{"formula": "melt-quenched amorphous InGaZnO4 (quench rate 3 K/ps)", "case": "In atom (with a share of the trapped electrons; neighbours O at 2.14, 2.29 and 2.37 Å; H at 2.16 Å; nearest metal In at 2.96 Å; 1.62 Å from the defect) at an O vacancy holding one H (charge -1; as H on metal; the missing O was bonded to 3 In; nearest metals In at 1.6 Å, In at 2.1 Å, In at 2.2 Å, Ga at 2.9 Å and Ga at 3.5 Å)", "xc": "HSE06 on r2SCAN geometries", "remark": "such values missed their lab check, which had only other elements; a learned potential made the glass; metals trap two of the electrons, and in HSE06 such forms are almost never as stable as charge +1", "indium-115 quadrupolar coupling C_Q [MHz]": -425, "EFG asymmetry parameter η": 0.37}